DFT results

An O atom (bonded to 2 In and 1 Ga; to 2 In, 1 Ga and 1 Zn without the defect; 2.03 Å from the defect) at an O vacancy (charge +2; the missing O was bonded to 3 In and 1 Ga; nearest metals Ga at 2.2 Å, In at 2.2 Å, In at 2.3 Å, In at 2.6 Å and Ga at 3.4 Å) in a-InGaZnO$_{4}$ was studied in HSE06 on r2SCAN geometries (remark: such values missed their lab check; a learned potential made the glass), where its quadrupole coupling C_Q of ¹⁷O equals 6.62 MHz. amorphous indium gallium zinc oxide (In:Ga:Zn = 10:1:1 in atomic ratio) with interstitial hydrogen (mean across sites) was studied in r2SCAN + transition-state theory (remark: a learned potential made the glass; not checked against measurements; in r2SCAN it would probably ionise first at some sites), where its log10 of the lowest-barrier hop's rate per second (charge -1, H moves among the metals, at 100 °C) equals 2.3, its log10 of the lowest-barrier hop's rate per second (charge -1, H moves among the metals, at 250 °C) equals 5.4 and its log10 of the lowest-barrier hop's rate per second (charge -1, H moves among the metals, at 400 °C) equals 7.1. C replacing O adjacent to a H interstitial in beta-Ga$_{2}$O$_{3}$ (lowest-energy structure taken separately for each charge) was studied in r2SCAN meta-GGA (remark: its two charges lie on unlike sites or axes; not checked against measurements), where its transition level above valence band (+3/+1) equals 1.39 eV, its pressure coefficient of the transition level's height above the valence band (+3/+1) equals 2 meV/GPa and its pressure coefficient of the transition level's depth below the conduction band (+3/+1) equals 43 meV/GPa. Within harmonic transition-state theory on r2SCAN+rVV10//rev-vdW-DF2, the reaction Al(C2H5)2(Cp)* → Al(C2H5)2* + (Cp)* on Al/Ni-terminated NiAl(110) (remark: the same calculation in rev-vdW-DF2 missed its lab check on barriers; no saddle was found on the path) is found to have a log10 of the forward rate constant in s⁻¹ (200 °C) of 11.0, a log10 of the forward rate constant in s⁻¹ (300 °C) of 11.5, a log10 of the forward rate constant in s⁻¹ (400 °C) of 11.9, a log10 of the backward rate constant in s⁻¹ (300 °C, per site at unit coverages) of 8.0 and a log10 of the reaction probability per collision from the gas (300 °C) of 0.0. Within HSE06 ΔSCF on r2SCAN geometries, a Zn atom (neighbours O at 1.87, 1.97 and 2.03 Å; H at 1.63 Å; nearest metal Zn at 2.60 Å; 1.63 Å from the defect) at an O vacancy holding one H (charge -1; as H on metal; the missing O was bonded to 2 In and 2 Zn; nearest metals Zn at 2.0 Å, Zn at 2.1 Å, In at 2.1 Å, In at 2.3 Å and In at 3.7 Å) in amorphous 5:1:6 indium-gallium-zinc oxide (remark: not checked against measurements; a learned potential made the glass; metals trap two of the electrons, and in HSE06 such forms are almost never as stable as charge +1; includes a lasting rearrangement of the glass; without the cell's charged background, about 0.2 eV higher per unit of positive charge) is found to have a core-level Zn 2p binding-energy shift (relative to its element's mean in the defect-free film) of 0.16 eV. adsorbed AlH(hfac) on ruthenium (0001) (hfac: hexafluoroacetylacetonate) was studied in optB88-vdW//rev-vdW-DF2 (remark: the same calculation in rev-vdW-DF2 missed its lab check), where its formation energy (against Al(s), H2O(g), CH4(g), HF(g) and H2(g)) equals 5.02 eV. A free-standing [2-1-10] nanowire (d = 0.84 nm) of NbSi$_{2}$ in P6$_{2}$22, no. 180 (18 atoms per unit cell, composition Nb$_{6}$Si$_{12}$, T = 300 K, transport along the wire axis, projected onto atomic spheres) was studied in r2SCAN meta-GGA (remark: partly reconstructed from the ideal cut), where its share of the ballistic conductance (on the undercoordinated atoms) equals 95.0 %. An Al interstitial in InSb-I was studied in r2SCAN+rVV10, where its Bader charge of the Al atom (defect charge +1) equals 0.79 e. Zn replacing B in cubic BAs (1E20 defects/cc, defect charge -1, free-carrier scattering off) was studied in PBEsol (partly with r2SCAN force constants) + T-matrix and Boltzmann transport (remark: the same calculation in r2SCAN missed its lab check on dopants that give free carriers), where its reduction of the lattice thermal conductivity at 300 K equals 87 % and its added thermal resistivity at 300 K equals 5.5 m K/kW. A surface Si atom (bonded to 3 Si and 4 Ti, and to C of the adsorbate; 0.1 Å above the adsorbate-free surface's top heavy atom; one of 2 alike) beside intact adsorbed C2H4 on bare C54-phase TiSi$_{2}$(001) (surface coverage 0.64 nm⁻²) was studied in r2SCAN ΔSCF on r2SCAN+rVV10 geometries (remark: its lab check passed, but had no case like this; the thin slab distorts; the surface is metastable, as it has a lower form), where its core-level Si 2p3/2 binding energy (from the Fermi level, calibrated to one measured line) equals 99.30 eV, its core-level Si 2p3/2 binding-energy shift (relative to the substrate's own line) equals 0.33 eV, its initial-state part of the Si 2p3/2 shift (relative to the substrate's own line) equals 0.30 eV and its final-state (screening) part of the Si 2p3/2 shift (relative to the substrate's own line) equals 0.03 eV. Within r2SCAN + transition-state theory with r2SCAN vibrations, VSi$_{2}$ in P6$_{2}$22, no. 180 (exactly stoichiometric) (remark: this method missed its lab check on diffusion in compounds; leaves out a mechanism that could be faster; a lower path may exist; uses lower magnetic states in which it wasn't relaxed) is found to have a Arrhenius activation energy at 300 °C of the net-transport (not tracer) diffusivity of whole formula units (along c) of 6.87 eV, a log10 of the net-transport (not tracer) diffusivity of whole formula units in cm²/s at 100 °C (along c) of -90.6, a log10 of the net-transport (not tracer) diffusivity of whole formula units in cm²/s at 300 °C (along c) of -58.2, a log10 of the net-transport (not tracer) diffusivity of whole formula units in cm²/s at 400 °C (along c) of -49.3, a prefactor of the net-transport (not tracer) diffusivity of whole formula units (along c) of 100 cm²/s and an activation volume of the net-transport (not tracer) diffusivity of whole formula units (along c) of 1.28 atomic volumes. Within PBEsol (partly with r2SCAN force constants) + T-matrix and Boltzmann transport, H replacing N in beta-Si$_{3}$N$_{4}$ (N 2c site on the threefold axis, +2 charge state, free-carrier scattering neglected, defect concentration 1 × 10²⁰ cm⁻³) (remark: the same calculation in r2SCAN missed its lab check on dopants that give free carriers; the defect's scattering is probably a little low; this method makes the pure crystal's conductivity far too high; rough, as a distortion around the defect is nearly unstable) is found to have a lattice thermal conductivity at 300 K (perpendicular to c) of 58.2 W/(m K) and a lattice thermal conductivity at 300 K (along c) of 123 W/(m K). Co on Hf's site in monoclinic HfO2 in P21/c (net spin 2 μB at charge +1 and 3 μB at charge 0, in a metastable form at charge 0) was studied in r2SCAN meta-GGA (remark: the same atoms are lower as another defect; the spin is unsure), where its mass-weighted displacement ΔQ between the charge states (+1/0) equals 2.80 amu^½ Å and its largest displacement of an atom between the charge states (+1/0) equals 0.32 Å. Within B2GP-PLYP-D3(BJ)//ωB97X-D3(BJ), the gas-phase dissociative ionization e⁻ + Mo(NtBu)(NH2)2 → Mo(NH2)2⁺ + NtBu + 2 e⁻ (remark: not checked against measurements; a ground state's spin is unsure) is found to have a thermochemical threshold energy at 0 K of 11.78 eV. the gas-phase dissociative electron attachment e⁻ + AsCl2(NEtMe) → AsCl(NEtMe)⁻ + Cl was studied in r2SCAN-D4//ωB97X-D3(BJ) (remark: not checked against measurements), where its thermochemical threshold energy at 0 K equals 2.01 eV. Within RPBE, P segregated at the Σ9 (221)[1-10] symmetric tilt grain boundary in fcc Cu (Γ = 1/0.77 atoms/nm²) (remark: the same calculation in r2SCAN missed its lab check) is found to have a segregation energy from a substitutional site in bulk Cu (negative if bound) (most stable site) of -0.51 eV. an isolated system of one neutral argon atom and one neutral bromine atom (lowest state found, E(AB) − E(A) − E(B)) was studied in scalar-relativistic PBE0 (remark: not checked against measurements), where its interaction energy (1.8 Å apart) equals 6.648 eV, its interaction energy (2 Å apart) equals 3.237 eV, its interaction energy (2.2 Å apart) equals 1.519 eV, its interaction energy (2.4 Å apart) equals 0.683 eV, its interaction energy (2.6 Å apart) equals 0.292 eV and its interaction energy (2.8 Å apart) equals 0.116 eV. Within ωB97M-V/SMD//B3LYP-D4, the second transition state in the aqueous cleavage of the Si-N bond of Si(NH2)2F-NHSiH3 (a cluster model of silicon nitride) by water (helped by F⁻) (3 further explicit waters, etchant at 1 mol/L, associative path; at this point: 2 H transfers) is found to have a Si-N Wiberg bond order (bond to the leaving group) of 0.74, an intrinsic atomic orbital charge on the central Si of 1.79 e and an intrinsic atomic orbital charge on the leaving N of -1.18 e. Within transition-state theory on r2SCAN+rVV10, tetrakis(dimethylamido)hafnium adsorbed on a full inhibitor layer of pyridine (bound by pyridine → C5H4N* + ½ H2; 4.6 per nm²) on bare Mo(110) surface (1.54 nm² supercell) (remark: not checked against measurements; with estimated vibrations) is found to have a log10 of the rate constant of molecular desorption in s⁻¹ (150 °C) of 12.1. SiF$_{2}$CH$_{3}$* dissociation into CH$_{3}$* and SiF$_{2}$* on Ir(111) was studied in optB88-vdW//rev-vdW-DF2 (remark: not checked against measurements), where its reaction energy (each species adsorbed separately) equals -0.21 eV. Within r2SCAN meta-GGA, an asymmetric grain boundary in MnP-type NiSi with boundary planes (0 1 -3) and (0 2 -1) and a misorientation angle of 44° is found to have a radius of the largest interstitial hole, to the nearest nucleus of 2.19 Å. Within r2SCAN on HSE06 geometries, a vacancy of O next to a vacancy of O in monoclinic ZrO2 in P21/c (charge -1, spin 1/2, on the O site with 4 Zr at a mean 2.21 Å and the O site with 4 Zr at a mean 2.21 Å, about Ci symmetry, nucleus: Zr with 7 O at 2.05 to 2.28 Å, 4.07 Å from the atom with the most spin, mean of 2 alike) (remark: hardly checked against measurements for such a metal; much of the isotropic part may be the PAW potential's error; the isotropic part is numerically unsure by about 3 MHz; the orbital term is left out, and may be large; the isotropic part lacks core polarization; in a test radical the isotropic part was over 25% off the all-electron value) is found to have an isotropic ⁹¹Zr hyperfine coupling a of -2.15 MHz. An O atom (bonded to 4 In; 3.50 Å from the defect) at an O vacancy (charge +2; the missing O was bonded to 4 In; nearest metals In at 2.0 Å, In at 2.1 Å, In at 2.3 Å, In at 2.6 Å and In at 3.4 Å) in indium zinc oxide (amorphous, 2 In per 1 Zn) was studied in r2SCAN meta-GGA (remark: not checked against measurements; a learned potential made the glass; without the cell's charged background, about 0.2 eV higher per unit of positive charge; with the core hole its sign may differ), where its initial-state O 1s binding-energy shift (relative to its element's mean in the defect-free film) equals 0.65 eV and its initial-state O 1s binding-energy shift (relative to the same atom without the defect) equals 0.19 eV. an unsupported (101) nanosheet comprising 2 cationic layers of t-Hf$_{0.5}$Zr$_{0.5}$O$_{2}$ (P42/nmc) (orientation given in the axes of a 3.6 × 3.6 × 5.2 Å cell, Hf planes alternating with Zr planes, 4 H$_{2}$O per surface, in-plane cell area 45 Å²) was studied in r2SCAN+rVV10 (remark: not checked against measurements), where its change from the bulk in the spacing between cation layers 1 and 2 (counted from the surface, mean of both faces) equals 3.9 %.